Crystal  Symmetry  System  Method  Volume [Å^3/atom]
Tl3SeO3F3  No. 160  -  HSE06 hybrid DFT  18.3
Hf2N  I41/amd  +1.6% uniaxial strain along [110]  DFT (PBEsol)  15.3
Sn6Ge7Pb3  Pm  -  DFT (PBEsol)  30.4
BaSnZrTiO6  P4mm  -1.5% biaxial strain in the (001) plane  r2SCAN meta-GGA  14.0
Sn4Si9C  No. 8  +1.6% uniaxial strain parallel to [001]  BEEF-vdW  22.4
Pb4Sn2S3Se3  No. 8  biaxially strained by -0.5% in the (100) plane  optB88-vdW  28.8
PdCoO2 delafossite  -  -1% uniaxial strain parallel to [0001]  DFT (PBEsol)  10.0
Co6GaAl5  Cmmm  +1% biaxial strain in the (001) plane  SevenNet-0 (machine-learned potential)  11.8
Au2CuAlTe4  P1  -  DFT (PBEsol)  28.2
C10H8Br2F2Sb2Pt  No. 2  -  rVV10  13.6
intermetallic V2MoAl  No. 131  -1% uniaxial strain parallel to [110]  DFT (PBEsol)  13.9
In7GaP2As6  No. 25  biaxially strained by +1% in the (001) plane  DFT (PBEsol)  27.0